DFT results

A Li_Pd center in tetragonal Pd₂PrSi₂ (space group I4/mmm) (25% Li) was studied in GGA-PBEsol (remark: not the ground state; doubtful: the run may have ended in a false, metastable or unconverged electronic or spin state), where its density of electronic states g(E) within roughly 0.4 eV on either side of the Fermi level equals 1.581 states/eV per atom, its DOS spin polarization near EF equals 66.52 % and its total spin magnetic moment of the cell equals 3.993 μ_B.
Within TM, a Bᵢ (q = 0) center in hexagonal HfScN₂ (space group P6₃/mmc) (32-atom cell) is found to have a density of electronic states g(E) within roughly 0.4 eV on either side of the Fermi level of 0.234 states/eV per atom.
Within GGA-PBEsol, a V_Sn (q = 0) center (site 1 of 6) in monoclinic ordered Sn₀.₃₇₅Ge₀.₅₆₂₅Si₀.₀₆₂₅ (space group Cm) (32-atom cell) (remark: doubtful: it relaxed to a cell whose proportions differ from the given one's by over 8%) is found to have a density of electronic states g(E) within roughly 0.4 eV on either side of the Fermi level of 0.226 states/eV per atom.
Within GGA-PBEsol, cubic Ru₃ZrC (space group Pm3̄m) is found to have a density of electronic states g(E) within roughly 0.4 eV on either side of the Fermi level of 0.332 states/eV per atom.
A Sᵢ (q = 0) center in trigonal W₃TaS₇Te (space group P3m1) (36-atom cell) was studied in r2SCAN+SOC (remark: doubtful: the cells may differ in a second way, such as a distortion that only some of them made, so their differences needn't come from the stated change), where its density of electronic states g(E) within roughly 0.4 eV on either side of the Fermi level equals 0.198 states/eV per atom.
A Cᵢ (q = 0) center in tetragonal Ga₂In₆Sr (space group P4/mmm) (36-atom cell) was studied in HSE, where its density of electronic states g(E) within roughly 0.4 eV on either side of the Fermi level equals 0.361 states/eV per atom.
A Hf_Y center (next to 4 Al and 4 Zn) in tetragonal Al₃ZnY₄ (space group P4/mmm) (6.25% Hf) was studied in HSE, where its density of electronic states g(E) within roughly 0.4 eV on either side of the Fermi level equals 0.408 states/eV per atom.
Ge substituting for Ga (next to 6 Ga, 3 Rh, 4 Ru and 1 Sc) in ScRu2RhGa4 (space group R-3m) (1 in 16) was studied in HSE, where its density of electronic states g(E) within roughly 0.4 eV on either side of the Fermi level equals 0.230 states/eV per atom.